With r2SCAN, we obtain for a (0001)-oriented Ti5In2N3 surface (space group R-3m) (terminated by In over Ti and N) a work function Φ of 3.99 eV.
Calculations on the O_i–V_Si center in 4H-SiC with HSE06 (remark: v_Si–O_i(-2) can rearrange into a lower defect; v_Si–O_i can rearrange into a lower defect) yield a (-1/-2) level relative to the valence band maximum of 2.64 eV and a (-1/-2) level's depth below the conduction band minimum of 0.50 eV.
Calculations on F_S in monoclinic Cu2SiS3 (at (0.38, 0.24, 0.62), Wyckoff 4a) with HSE06 yield a (+1/-1) level relative to the valence band maximum of 1.28 eV and a (+1/-1) level's depth below the conduction band minimum of 1.17 eV.
With PBE0, we obtain for Ca on Y's site next to Si on Y's site in cubic Y2O3 (space group Ia-3) (remark: the host may rearrange around Ca_Y–Si_Y(+2)) a (+2/+1) level relative to the valence band maximum of 1.06 eV.